First-principles data

Compound & Symmetry & System & measured & Method & Result \\
\hline
Li3FeF6 & R-3 & - & - & r²SCAN+rVV10 & theoretical density 3.11 g cm⁻³; crystal binding energy relative to isolated atoms 4.47 eV atom⁻¹ \\
Cu3SiSe4 & I-42m, tetragonal & - & - & GGA-PBE & theoretical density 5.25 g cm⁻³; crystal binding energy relative to isolated atoms 3.49 eV atom⁻¹; N(E_F) 0.71 per eV per atom \\
Mo5B3 & I4/mcm & no spin & - & r²SCAN & theoretical density 9.05 g cm⁻³; crystal binding energy relative to isolated atoms 6.21 eV atom⁻¹; N(E_F) 0.476 per eV per atom \\
Cd3Au4Sm & Im-3m, cubic & - & - & r²SCAN & theoretical density 12.85 g cm⁻³; energy above the convex hull of competing phases 159 meV per atom; N(E_F) 0.39 per eV per atom \\
Ru2Mg3 & P4_132, cubic & - & - & r²SCAN & theoretical density 5.53 g cm⁻³; energy above the convex hull of competing phases -138 meV per atom; crystal binding energy relative to isolated atoms 3.68 eV atom⁻¹; N(E_F) 0.36 per eV per atom \\
MnYSi & P4/nmm, tetragonal & - & - & GGA-PBE & theoretical density 5.18 g cm⁻³; energy above the convex hull of competing phases -1 meV per atom; crystal binding energy relative to isolated atoms 4.80 eV atom⁻¹; N(E_F) 0.76 per eV per atom \\
BaGeAs2 & I-42d, tetragonal & NM calculation & - & GGA-PBE & theoretical density 5.13 g cm⁻³; crystal binding energy relative to isolated atoms 3.47 eV atom⁻¹; N(E_F) 0.01 per eV per atom \\
SiBPO6 & Fdd2, orthorhombic & - & - & GGA-PBE & theoretical density 2.48 g cm⁻³; energy above the convex hull of competing phases 44 meV per atom; crystal binding energy relative to isolated atoms 6.08 eV atom⁻¹ \\
BeK2S2 & P2_1/c, monoclinic & - & - & r²SCAN & theoretical density 2.04 g cm⁻³; energy above the convex hull of competing phases 14 meV per atom; crystal binding energy relative to isolated atoms 3.60 eV atom⁻¹ \\
Be5SiB3 & Imm2, orthorhombic & - & - & GGA-PBE & theoretical density 2.33 g cm⁻³; energy above the convex hull of competing phases -21 meV per atom; crystal binding energy relative to isolated atoms 4.72 eV atom⁻¹; N(E_F) 0.13 per eV per atom \\
LuOTe & I4/mmm, tetragonal & - & - & GGA-PBE & theoretical density 8.15 g cm⁻³; energy above the convex hull of competing phases 103 meV per atom; crystal binding energy relative to isolated atoms 5.50 eV atom⁻¹; N(E_F) 0.05 per eV per atom \\
Au2O3 & Fdd2 & - & density = 11.33 g/cm³ & r²SCAN & theoretical density 11.08 g cm⁻³; energy above the convex hull of competing phases -46 meV per atom; crystal binding energy relative to isolated atoms 3.22 eV atom⁻¹ \\